Within DFT (LDA), pyrite-type SiN<sub>2</sub> (remark: doubtful) is found to have a hole conductivity effective mass (directional harmonic mean) of 0.713 mₑ.